First-principles data

one Ca atom on free-standing monolayer 1H-WSe2 with O in place of one Se of the upper face, where it lands from below | r2SCAN+rVV10 (remark: this method missed its lab check) | signed height from the midplane of the layer, positive above -3.80 angstrom